Computed values

PBEsol on HSE06 geometries gives the S-As pair (SO–AsSi) in α-quartz silica (charge 0, spin 1/2, about C1 symmetry, nucleus: O with 2 Si at 1.61 Å, 6.27 Å from the atom with the most spin) an isotropic hyperfine interaction with the oxygen-17 nucleus of -5.92 MHz, an anisotropic ¹⁷O hyperfine coupling constant b (A∥ = a + 2b) of -1.89 MHz, a ¹⁷O quadrupole coupling constant of -4.85 MHz and a N↑ − N↓ in the atom's Voronoi cell of 0.011 electrons. HSE06 predicts that Au on Ca's site in CaF2 (Fm-3m) (remark: a further charge may be stable) has a lowest stable charge state of -3 e. r2SCAN ΔSCF gives a Ga atom (neighbours O at 1.85, 1.86, 1.94 and 2.05 Å; H at 1.80 Å; nearest metal Ga at 2.91 Å; 1.6 Å from the defect) at an O vacancy holding one H (charge +1; as H on metal; the missing O was bonded to 1 In and 2 Ga; nearest metals Ga at 1.6 Å, In at 2.1 Å, Ga at 2.1 Å, In at 3.5 Å and Ga at 3.7 Å) in non-crystalline In-Ga oxide of metal composition In:Ga = 1:1 (remark: not checked against measurements; a learned potential made the glass; without the cell's charged background, about 0.2 eV higher per unit of positive charge) a Ga 2p core-level binding energy shift relative to the Ga average in the defect-free film of 0.42 eV. DD-r2SCAN + one-dimensional multiphonon theory with HSE06 coupling predicts that Os on the In site (OsIn) in zinc-blende indium phosphide (μ_tot(q = +1) = 0 μB, μ_tot(q = 0) = 1 μB) (remark: from an extrapolated curve; other routes probably dominate; such values missed their lab check badly, and real capture can be far faster) has an electron trapping cross-section at 300 K, direct multiphonon mechanism, trap charge +1 before capture of 2.3e-17 cm². HSE06 on r2SCAN geometries gives the recoil ejection of HF from the surface of β-Si3N4(0001) with 6.0 NH2 and 6.0 NH per nm², then modified (added HF: 1.3 per nm²) (kick along the outward normal to the group HF as a whole, which has no covalent bonds to the surface and whose F lies 0.94 Å below the highest atom, 1.50 nm² cell at 0 K) (remark: not checked against measurements) an energy required to fully detach neutral HF without re-optimisation of either fragment of 1.42 eV. HSE06 predicts that Ti on the Ga site (TiGa) in tetragonal GaAlSb2 (#115) (ordered alloy) has a distance between Ti and its nearest neighbor Sb in the 0 charge state of 2.72 Å, a Ti displacement from the ideal lattice site, charge state 0 of 0.04 Å, a distance between Ti and its nearest neighbor Sb in the -1 charge state of 2.74 Å and a Ti displacement from the ideal lattice site, charge state -1 of 0.01 Å. HSE06 predicts that an N vacancy with added H near the interface of SiO2 on GaN(1-100) (0.5 Å into the GaN from interface 1) (remark: one site in one model; shallow levels aren't counted; the passivant doesn't stay bonded at the defect; includes a wider rearrangement of the stack; its depth differs with its charge) has a charge state with minimum formation energy at the GaN VBM of 4 e and a stable defect charge state at E_F = E_C of GaN of 0.00 e. LAK on r2SCAN geometries gives a Zn atom (bonded to 4 O; 3.71 Å from the defect) at interstitial H (charge +1; as a hydroxyl; nearest metals Ga at 2.4 Å, Zn at 2.4 Å, Zn at 2.5 Å, Ga at 2.6 Å and Zn at 2.7 Å) in non-crystalline Ga-Zn oxide of metal composition Ga:Zn = 1:5 (remark: such values missed their lab check; a learned potential made the glass; the sign means little, as η is near 1) an electric quadrupole interaction constant C_Q(⁶⁷Zn) of 16.3 MHz. rev-vdW-DF2 predicts that the band of the Si-O stretch of O bonded to three La and Si (mixed with the symmetric N-C stretch of CH3 bonded to N; the higher in wavenumber of 2 such; one mode per cell) at the reacting site after the step SiMe3(NMe2) → SiMe3* + NMe2* on clean hexagonal La2O3(0001) (cell area 1.2 nm²) (remark: not checked against measurements; the product may have lower forms) has an IR intensity per cell with the field normal to the surface of 91 km/mol. r²SCAN gives a Zn atom (bonded to 4 O; 3.73 Å from the defect) at an O vacancy holding two H (charge +2; as one H on metal and a hydroxyl; the missing O was bonded to 4 Zn; nearest metals Zn at 1.9 Å, Zn at 2.0 Å, Zn at 2.2 Å, Zn at 2.4 Å and Zn at 2.7 Å) in non-crystalline In-Zn oxide of metal composition In:Zn = 1:5 (remark: not checked against measurements; a learned potential made the glass; without the cell's charged background, about 0.2 eV higher per unit of positive charge; with the core hole its sign may differ) an initial-state Zn 1s core-level shift (CLS) from the mean Zn binding energy in the defect-free film of 0.12 eV and an initial-state chemical shift of the Zn 1s XPS binding energy from the same atom's defect-free value of 0.38 eV. PBEsol predicts that the band of the C-H stretch of CH3 bonded to C (the lower in wavenumber of 2 such; one mode per cell) at the reacting site before the step Et* + H* → C2H6 (earlier: C2H6 dissociates at a bond to H) on bare Mo(110) (1.1 nm² cell) has a mean internuclear distance r of the bonds taking part in the stretch of 1.182 Å. r²SCAN gives Ga on As's site next to N on As's site in zinc-blende GaAs (F-43m) (charge -2, Cs symmetry, local vibrational mode: the 2nd highest of 3) a ν_harm(¹⁵N) − ν_harm(¹⁴N) for isotopic substitution of the defect N of -14.3 cm^-1. rev-vdW-DF2 gives the band of the C-H stretch of CH3 bonded to N (the higher in wavenumber of 2 such; 2 modes per cell) at the reacting site before the step SiMe3* → SiMe2* + Me* (earlier: SiMe3(NMe2) dissociates at its bond to NMe2) on bare Ru(0001) (1.0 nm² cell) (remark: such values missed their lab check in r2SCAN+rVV10) an intensity-weighted centroid of the harmonic frequencies of 2888 cm^-1. harmonic transition-state theory on RPBE//rev-vdW-DF2 predicts that the reaction Rh(C2H4)2(Cp)* + H* → Rh(C2H4)2* + CpH* on Rh(211) precovered with 11.2 H per nm² (1.78 nm² cell) (remark: an adsorbate's ring lies on the surface, and has nearly left its metal; an adsorbed state may be short-lived; only an estimate, as no saddle converged; may be too fast, as any rise to the separated fragments isn't counted) has a 200 °C forward rate constant per site at unit coverages, log10(k/s⁻¹) of 8.1, a 300 °C forward rate constant per site at unit coverages, log10(k/s⁻¹) of 9.1 and a 400 °C forward rate constant per site at unit coverages, log10(k/s⁻¹) of 9.8. r2SCAN with HSE06 band edges predicts that B on the Nb site (BNb) in ferroelectric lithium niobate (#161) (remark: the host's gap is unsure; the carriers probably lie mostly on the host's atoms) has a (+3/−2) thermodynamic transition level above the valence band edge of 1.91 eV and a (+3/−2) thermodynamic transition level below the conduction band edge of 3.12 eV. r2SCAN+rVV10 on r2SCAN geometries predicts that an additional magnesium atom in the amorphous La2O3 matrix (charge state +2, E_F at midgap, averaged over the lowest-energy site of each cell) (remark: not checked against measurements; a learned potential made the glass; the glass settled further in some cells) has a solution energy with bulk magnesium as the reference state of -3.45 eV and an insertion energy relative to an isolated Mg atom of -5.26 eV.